DFT results

We ran ωB97X-D3(BJ) on the gas-phase ligand-exchange reaction PtCl2(CO)2 + Ga(CH3)3 → Pt(CH3)Cl(CO)2 + Ga(CH3)2Cl and found that its d(Pt–C) of the new bond in the first product is 2.07 Å, its MBO(Pt–C) for the new bond in the first product is 0.87, its Hirshfeld charge of Pt in the first product is 0.30 e, its r_Ga–Cl (new bond in product 2) is 2.17 Å, its Ga-Cl Mayer BO (bond formed, product 2) is 1.04 and its charge on the gallium centre in the second product by Hirshfeld partitioning is 0.53 e.
We ran ωB97X-D3(BJ) on the transition state of the gas-phase protolysis Pt(CH3)3Cp + HBr → Pt(CH3)2CpBr + CH4 (singlet path, step 1 of 2) and found that its r(Pt–C) of the scissile bond is 2.25 Å, its platinum-carbon bond order from Mayer analysis for the bond that the reaction breaks is 0.57, its r(H–Br) of the scissile bond is 1.99 Å, its hydrogen-bromine bond order from Mayer analysis for the bond that the reaction breaks is 0.40, its Pt–Br separation for the bond created by the reaction is 3.47 Å and its Mayer bond order of the Pt–Br bond formed in the reaction is 0.12.